Relaxed structures from a DFT study of the reaction HBr* → Br* + H* on Si-terminated tetragonal MoSi2(112) precovered with 6.5 Br per nm²

They can include metastable forms and reference structures, such as a clean host or a free molecule. Learned potentials proposed many of the starting structures, and made any amorphous part.

A slab (Br8Mo24Si60), relaxed in rev-vdW-DF2 with the first 48 atoms held:
92
Lattice="12.8556 0 0 -3.222 9.6417 0 0 0 27.5" pbc="T T F"
Si 3.178 3.18 6
Si 9.606 3.18 6
Si -0.039 6.394 6
Si 6.389 6.394 6
Si 3.172 9.608 6
Si 9.6 9.608 6
Si 5.609 2.397 6.673
Si 12.036 2.397 6.673
Si 2.392 5.611 6.673
Si 8.82 5.611 6.673
Si -0.825 8.825 6.673
Si 5.603 8.825 6.673
Mo 1.581 1.583 7.321
Mo 8.009 1.583 7.321
Mo 4.793 4.797 7.321
Mo 11.22 4.797 7.321
Mo 1.576 8.011 7.321
Mo 8.004 8.011 7.321
Si 3.982 0.769 7.968
Si 10.41 0.769 7.968
Si 0.765 3.983 7.968
Si 7.193 3.983 7.968
Si 3.977 7.197 7.968
Si 10.404 7.197 7.968
Si 3.196 3.199 8.641
Si 9.624 3.199 8.641
Si -0.02 6.413 8.641
Si 6.407 6.413 8.641
Si 3.191 9.627 8.641
Si 9.619 9.627 8.641
Mo 5.597 2.385 9.289
Mo 12.024 2.385 9.289
Mo 2.38 5.599 9.289
Mo 8.808 5.599 9.289
Mo -0.836 8.813 9.289
Mo 5.591 8.813 9.289
Si 1.57 1.571 9.937
Si 7.997 1.571 9.937
Si 4.781 4.785 9.937
Si 11.209 4.785 9.937
Si 1.564 7.999 9.937
Si 7.992 7.999 9.937
Si 4 0.787 10.609
Si 10.428 0.787 10.609
Si 0.784 4.001 10.609
Si 7.212 4.001 10.609
Si 3.995 7.215 10.609
Si 10.423 7.215 10.609
Mo -0.037 6.412 11.239
Mo 3.194 3.191 11.279
Mo 9.633 3.202 11.254
Mo 6.396 6.416 11.266
Mo 3.187 9.602 11.271
Mo 9.619 9.6 11.269
Si 2.341 5.632 11.843
Si -0.798 2.393 11.864
Si 5.606 2.394 11.87
Si 8.828 5.611 11.867
Si 5.618 8.825 11.856
Si -0.889 8.871 11.872
Si -1.612 4.824 12.597
Si 1.739 7.961 12.601
Si 8.039 1.579 12.735
Si 4.828 4.782 12.726
Si 8.025 7.99 12.695
Si 1.589 1.567 12.792
Mo 10.437 0.794 13.093
Mo 7.231 3.993 13.107
Mo 4.061 0.816 13.211
Mo 0.775 4.012 13.158
Mo 4.059 7.233 13.248
Mo 10.433 7.146 13.268
Si 12.731 0.162 13.847
Si 3.244 3.069 13.849
Si 9.648 3.125 13.83
Si 6.484 6.34 13.848
Si 3.276 9.601 13.832
Si -0.119 8.1 13.991
Si 2.668 5.284 14.242
Si 5.991 2.281 14.47
Si -0.809 2.47 14.511
Si 8.929 5.401 14.488
Si -0.341 5.831 14.51
Si 5.974 8.716 14.459
Br 9.861 8.366 15.657
Br 0.297 9.613 15.777
Br 3.367 6.577 15.998
Br 5.908 2.379 16.734
Br 8.694 5.286 16.744
Br 5.918 8.87 16.723
Br 12.061 2.187 16.764
Br -0.444 5.838 16.782
